formula & case & theory & As Bader charge (ground state) [e] & Bader charge on core-ionised As, counting the hole's positive charge [e] \\
\hline
bare GaAs(110) & surface As atom (bonded to 3 Ga, and to B of the adsorbate; 0.2 Å below the adsorbate-free surface's top heavy atom) beside intact adsorbed BF3, coverage 0.74 per nm² & r2SCAN on r2SCAN+rVV10 geometries & -0.68 & -0.74 \\